Computed values

At the GFN1-xTB (tight binding) level, VTi3C2N2 (P4/mmm) (remark: without LO-TO splitting) shows a highest zone-center phonon frequency of 600 cm-1.
At the r2SCAN+D3(BJ)-ATM level, TiZrS₃Se (Cm) shows a hole mass (harmonic mean over directions) of 0.272 m_e.
According to MACE-MPA-0 (machine-learned potential), InAl₂BSb₄ (P3m1) has a formation energy of 0.12 eV/atom.
According to HSE, MgBePb₂P₂As₂ (P1) has a volume of 24.5 Å³/atom.